First-principles data

We ran r2SCAN+rVV10 on tetragonal MgZr₂Au₃ in P4/mmm and found that its formation energy is -0.6 eV/atom. When trigonal Ca₂OsO₆ in P3̄ is calculated with HSE06 hybrid DFT, the formation energy is -1.7 eV/atom. We ran r2SCAN meta-GGA on rhombohedral In₃Ga₂Al₂As₇ in R3m and found that its mean electron effective mass is 0.05 m_e. We ran RPA@r2SCAN on Zr3TiF8 in R3m and found that its energy of mixing from TiF2 and ZrF2 in the R3m structure is 16.81 meV/atom.